Simulation summary

GGA-PBEsol predicts that NaLuSe2 in R-3m has an isotropic shear modulus μ (Hill approximation) of 28.47 GPa, a Hill Young's modulus EH of 70.04 GPa, a c11 of 96.68 GPa, a c12 of 24.16 GPa and a c13 of 23.03 GPa. GGA-PBEsol predicts that BFe₂ in I4/mcm, #140 (+2.4% biaxial strain in (001), no Poisson relaxation) has a total energy per atom referenced to zero strain of 18.63 meV atom⁻¹ and an average of the two in-plane principal stresses (tension taken as positive) of 13.60 GPa. MACE-MPA-0 (machine-learned potential) predicts that C₅MoSi₄ in R3m, #160 has an isotropic shear modulus μ (Hill approximation) of 124.7 GPa, a Hill Young's modulus EH of 309.2 GPa, a c11 of 380.8 GPa, a c12 of 104.3 GPa, a c13 of 98.22 GPa and a c33 of 422.3 GPa. WC predicts that CoFe₄Pd in P4/mmm, #123 has a total magnetic moment per atom of 2.14 Bohr magnetons per atom.